DFT results

Within DD-r2SCAN, substitutional Sn on the Hf site neighboring a vacant O site in monoclinic hafnium oxide (O site surrounded by 3 Hf atoms averaging 2.08 Å away, m_tot(q = 0) = 0 μB, m_tot(q = -1) = 1 μB) (remark: the host also self-traps holes; such values missed their lab check) is found to have a PL band width W(0 K) for hole capture by the -1 state of 0.45 eV.
Within HSE06, substitutional C on the Si site neighboring a H interstitial in beta-silicon nitride (total magnetic moment 1 μB for q = 0 and 0 μB for q = -1, metastable configuration at q = -1) (remark: one charge is never the lowest (negative U); it has rearranged away from the named sites; such values missed their lab check) is found to have a PL band width W(0 K) for hole capture by the -1 state of 0.88 eV.
Within DD-r2SCAN, a vacant Si site in 3C-silicon carbide [F-43m, cubic] (total magnetic moment 0 μB for q = 0 and 1 μB for q = -1, metastable configuration at q = -1) (remark: the spin is unsure; may be a broken-symmetry spin state; such values missed their lab check) is found to have a PL band width W(0 K) for electron capture by the 0 state of 0.33 eV and a PL band width W(0 K) for hole capture by the -1 state of 0.33 eV.
Substitutional Y in silicon (net spin moment: 1 μB for charge 0, 0 μB for charge -1) was studied in HISS (remark: such values missed their lab check), where its PL band width W(0 K) for electron capture by the 0 state equals 0.07 eV and its PL band width W(0 K) for hole capture by the -1 state equals 0.10 eV.
Within r²SCAN, a vacant N site neighboring a H interstitial in gallium nitride (net spin moment: 1 μB for charge +1, 0 μB for charge 0) (remark: one charge is never the lowest (negative U); such values missed their lab check) is found to have a PL band width W(0 K) for hole capture by the 0 state of 0.41 eV.